DFT results

C10H10Br2HgN6O2 (space group P-1) by r2SCAN+rVV10 -> field gradient Vzz (Hg) -30.9 ×10²¹ V/m², field gradient's asymmetry (Hg) 0.35, quadrupole coupling size (Hg) 289 MHz, highest NQR line (Hg) 148 MHz
Co3Ir (space group I4/mmm) by r2SCAN -> field gradient Vzz (Ir) 2.27 ×10²¹ V/m², field gradient's asymmetry (Ir) 0.00, quadrupole coupling size (Ir) 44.7 MHz, highest NQR line (Ir) 22.4 MHz
La3Rh2 (space group R-3) by r2SCAN -> field gradient Vzz (Rh) -6.99 ×10²¹ V/m², field gradient's asymmetry (Rh) 0.77
Ca4IrZn3 (space group Pmm2) by r2SCAN -> field gradient Vzz (Ir) 11.4 ×10²¹ V/m², field gradient's asymmetry (Ir) 0.83, quadrupole coupling size (Ir) 224 MHz, highest NQR line (Ir) 124 MHz
Rb2AuGaH6 (space group Cm) by r2SCAN -> field gradient Vzz (Au) -101 ×10²¹ V/m², field gradient's asymmetry (Au) 0.02
Pd14AuAl (space group Amm2) by r2SCAN -> field gradient Vzz (Au) 9.72 ×10²¹ V/m², field gradient's asymmetry (Au) 0.18, quadrupole coupling size (Au) 129 MHz, highest NQR line (Au) 64.6 MHz
La2Cu3AuGa4 (space group P-4m2) by r2SCAN -> field gradient Vzz (Au) -5.59 ×10²¹ V/m², field gradient's asymmetry (Au) 0.00
CuAuSe4 (space group P2/c) by r2SCAN -> field gradient Vzz (Au) 22.2 ×10²¹ V/m², field gradient's asymmetry (Au) 0.40
CaAu2Cl8 (space group C2/c) by r2SCAN+rVV10 -> field gradient Vzz (Au) 2.61 ×10²¹ V/m², field gradient's asymmetry (Au) 0.70
La5Pd5Au2 (space group C2/m) by r2SCAN -> field gradient Vzz (Au) 31.6 ×10²¹ V/m², field gradient's asymmetry (Au) 0.62, quadrupole coupling size (Au) 417 MHz, highest NQR line (Au) 222 MHz
BaIr2Zn2B (space group P4/mmm) by r2SCAN -> field gradient Vzz (Ir) -23.6 ×10²¹ V/m², field gradient's asymmetry (Ir) 0.54
Sc2TaIr5B2 (space group P4/mbm) by r2SCAN -> field gradient Vzz (B) -0.36 ×10²¹ V/m², quadrupole coupling size (B) 0.354 MHz, highest NQR line (B) 0.178 MHz
Sr4PtIn (space group C2/c) by r2SCAN -> field gradient Vzz (Pt) 12.9 ×10²¹ V/m², field gradient's asymmetry (Pt) 0.61
Ba8Zn2In3 (space group P2/m) by r2SCAN -> field gradient Vzz (Zn) -3.09 ×10²¹ V/m², field gradient's asymmetry (Zn) 0.68, quadrupole coupling size (Zn) 9.12 MHz, highest NQR line (Zn) 2.55 MHz
Sc4Rh2Ir (space group R-3m) by r2SCAN -> field gradient Vzz (Ir) -1.47 ×10²¹ V/m², field gradient's asymmetry (Ir) 0.00, quadrupole coupling size (Ir) 29.0 MHz, highest NQR line (Ir) 14.5 MHz
Ca2Cu3AuGa4 (space group P-4m2) by r2SCAN -> field gradient Vzz (Au) 1.45 ×10²¹ V/m², field gradient's asymmetry (Au) 0.00